Calculated properties

compound, symmetry, system, theory, remark, result
"hydroxylated α-cristobalite SiO2(101) (single silanols, 4.9 OH/nm²)", -, "O atom (in C6H16O4V; bonded to H and V; accepting 2 H bonds from O, donating an H bond to O; one of 2 alike) of the adsorbed product of the step O-VO(OiPr)2* + H2O → O-V(OH)2(OiPr)2* (earlier: VO(OiPr)3 binds at O-H and loses OiPr as iPrOH), adsorbed at an areal density of 0.61/nm²", PBEsol ΔSCF on r²SCAN+rVV10 geometries, not checked against measurements; the product may have lower forms, core-level O 1s binding-energy shift (relative to O bonded to V in gaseous VO(OiPr)3) 0.63 eV
amorphous Ga-Zn oxide (Ga:Zn = 2:1), -, "O atom (neighbours Ga at 1.84 Å (which has 4 O), Ga at 1.90 Å (4 O), Ga at 1.90 Å (5 O)), defect-free, quenched sample 7", HSE06 ΔSCF on r²SCAN geometries, not checked against measurements; a learned potential made the glass, O 1s XPS binding energy shift vs. the mean over O atoms in the defect-free film 0.38 eV
hydroxylated β-Ga2O3(010) surface with 5.8 terminal and 5.8 bridging OH groups per nm², -, "O atom (in HOZn; bonded to H and Zn, and to Ga of the surface; accepting an H bond from O) of the adsorbed product of the step O-ZnEt* + H2O → O-Zn(OH)* + C2H6 (earlier: ZnEt2 binds at O-H and loses Et as C2H6), adsorbed at an areal density of 0.73/nm²", r²SCAN ΔSCF on r²SCAN+rVV10 geometries, not checked against measurements; the product may have lower forms, O 1s binding energy shift relative to O bonded to 2 H in gas-phase H2O -2.55 eV; initial-state component of the O 1s binding energy shift with respect to O coordinated by 2 H atoms in gaseous H2O 0.53 eV; final-state contribution to the O 1s core-level shift relative to O bonded to 2 H in gas-phase H2O -3.08 eV
model 4 of the SiO2/Si(001) interface, -, O atom (bonded to 2 Si at 1.63 to 1.64 Å with an angle of 130°; 2.0 Å from the defect's centre; 2.4 Å into the amorphous SiO2 from the interface) at a Si dangling bond (backed by three O) with added F (charge 0; 4.0 Å into the amorphous SiO2 from the interface) in a stack, PBEsol ΔSCF on HSE06 geometries, atoms' shifts narrowly missed their lab check; one small model of the interface, "O 1s binding energy shift relative to the average inside the defect-free amorphous SiO2 -0.15 eV; initial-state term of the O 1s XPS chemical shift, measured from the mean peak position within the amorphous SiO2 layer of the model without the defect 0.05 eV; O 1s CLS, screening part (ref. mean line inside defect-free a-SiO2) -0.20 eV"
wurtzite ZnO, P63mc, "Al on Zn's site next to Cu on Zn's site, charge 0, atom: O with 1 Al at 1.80 Å and 3 Zn at 2.02 to 2.03 Å, 1.8 Å from the defect", PBEsol ΔSCF on r²SCAN geometries, such values missed their lab check, ΔEB(O 1s) relative to the perfect crystal 0.57 eV
amorphous oxide of Ga and Zn in the atomic ratio 1:1, -, "O atom (neighbours Ga at 1.81 Å (which has 4 O), Ga at 1.82 Å (4 O), Zn at 2.10 Å (4 O); 2.58 Å from the defect) at interstitial H (charge -1; as H on metal; nearest metals Zn at 1.7 Å, Zn at 1.7 Å, Ga at 3.1 Å, Ga at 3.2 Å and Ga at 3.4 Å)", HSE06 ΔSCF on r²SCAN geometries, "not checked against measurements; a learned potential made the glass; usually not the lowest form at this charge; without the cell's charged background, about 0.2 eV higher per unit of positive charge", O 1s XPS binding energy shift vs. the mean over O atoms in the defect-free film -0.28 eV
monoclinic HfO2, -, "Ti–Zr defect pair (Ti_Hf–Zr_Hf), charge 0, atom: O with 1 Ti at 1.92 Å, 1 Zr at 2.09 Å and 1 Hf at 2.16 Å, 1.9 Å from the defect", r²SCAN ΔSCF, such values missed their lab check, "O 1s XPS chemical shift vs. the equivalent site in the defect-free crystal -0.05 eV; O 1s core-level shift with respect to the site-averaged pristine bulk value -0.29 eV; initial-state term of ΔEB(O 1s) (defective minus perfect crystal, same site) 0.29 eV; screening contribution to the O 1s binding-energy shift with respect to the corresponding site in the pristine crystal -0.34 eV"
Al2O3 on GaN(0001), -, O atom (bonded to 3 Al at 1.82 to 1.88 Å; 4.3 Å from the defect's centre; 4.4 Å into the amorphous Al2O3 from the interface at the N face (000-1) of GaN) at interstitial H (charge +1; 2.6 Å into the amorphous Al2O3 from the interface at the Ga face (0001) of GaN) in a stack, HSE06 ΔSCF, atoms' shifts narrowly missed their lab check; one small model of the interface; the glass has partly ordered, O 1s binding energy shift relative to the average inside the defect-free amorphous Al2O3 0.28 eV
hydroxylated monoclinic ZrO2(001) surface (7.5 bridging OH/nm²), -, "O atom (in C9H21O3Ti; bonded to C and Ti, and to Zr of the surface) of the adsorbed product of the step O-H* + Ti(OiPr)4 → O-Ti(OiPr)3* + iPrOH, adsorbed at an areal density of 0.93/nm²", r²SCAN ΔSCF on r²SCAN+rVV10 geometries, not checked against measurements; the product may have lower forms, core-level O 1s binding-energy shift relative to O bonded to C and Ti in gaseous Ti(OiPr)4 -0.17 eV; initial-state part of the O 1s shift (relative to O bonded to C and Ti in gaseous Ti(OiPr)4) 0.91 eV; final-state (screening) part of the O 1s shift (relative to O bonded to C and Ti in gaseous Ti(OiPr)4) -1.08 eV
amorphous Ga-Zn oxide (Ga:Zn = 1:5), -, "O atom (neighbours Ga at 1.82 Å (which has 4 O), Zn at 1.96 Å (4 O), Zn at 1.97 Å (4 O)), defect-free, quenched sample 4", r²SCAN ΔSCF, not checked against measurements; a learned potential made the glass, O 1s XPS binding energy shift vs. the mean over O atoms in the defect-free film -0.01 eV
Al2O3 on arsenic-terminated (001) In0.5Ga0.5As, -, O atom (bonded to 3 Al at 1.76 to 1.87 Å; 3.2 Å from the defect's centre; 5.0 Å into the amorphous Al2O3 from the interface) at an O vacancy (charge 0; 2.8 Å into the amorphous Al2O3 from the interface) in a stack, PBEsol ΔSCF on HSE06 geometries, atoms' shifts narrowly missed their lab check; one small model of the interface; the alloy is an ordered stand-in; not converged with the cell's size, ΔEB(O 1s) relative to the same atom in the defect-free system -0.63 eV; initial-state contribution to the O 1s core-level shift relative to the same atom without the defect -0.49 eV
amorphous In-Ga oxide (In:Ga = 3:1), -, "O atom (of a hydroxyl; neighbours Ga at 1.88 Å (which has 5 O), In at 2.16 Å (6 O), In at 2.63 Å (6 O); H at 0.991 Å; 0.99 Å from the defect) at interstitial H (charge -1; as a hydroxyl; nearest metals Ga at 2.3 Å, Ga at 2.4 Å, In at 2.8 Å, In at 3.0 Å and In at 3.1 Å)", HSE06 ΔSCF on r²SCAN geometries, "a learned potential made the glass; it may ionize in a larger cell; metals trap two of the electrons, and in HSE06 such forms are almost never as stable as charge +1; without the cell's charged background, about 0.2 eV higher per unit of positive charge", O 1s XPS binding energy shift vs. the mean over O atoms in the defect-free film 0.99 eV